Simulation summary

Crystal	Symmetry	Method	Result
ZrNb<sub>2</sub>B<sub>4</sub>	Immm	r2SCAN meta-GGA	Zr 4d PDOS at E<sub>F</sub> (states/eV/Zr atom) 0.14; Nb 4d PDOS at E<sub>F</sub> (states/eV/Nb atom) 0.33; B 2p PDOS at E<sub>F</sub> (states/eV/B atom) 0.046
Hf<sub>2</sub>MoAl	P4/mmm	r2SCAN meta-GGA	Hf 5d PDOS at E<sub>F</sub> (states/eV/Hf atom) 0.42; Mo 4d PDOS at E<sub>F</sub> (states/eV/Mo atom) 0.76; Al 3p PDOS at E<sub>F</sub> (states/eV/Al atom) 0.29
rock-salt yttrium monophosphide	Fm-3m	r2SCAN meta-GGA	Y 4d PDOS at E<sub>F</sub> (states/eV/Y atom) 0.071; P 3p PDOS at E<sub>F</sub> (states/eV/P atom) 0.071
DyV<sub>6</sub>Sn<sub>6</sub>	P6/mmm	r2SCAN meta-GGA	Dy 5d PDOS at E<sub>F</sub> (states/eV/Dy atom) 0.14; V 3d PDOS at E<sub>F</sub> (states/eV/V atom) 0.52; Sn 5s PDOS at E<sub>F</sub> (states/eV/Sn atom) 0.009; Sn 5p PDOS at E<sub>F</sub> (states/eV/Sn atom) 0.087